DFT results

Mg8O7N (P4/mmm), far pair by r²SCAN -> minimum N–N separation 4.228 angstrom
K4Ta2Sb2O11N (Pm), far pair by GGA-PBEsol -> minimum N–N separation 4.884 angstrom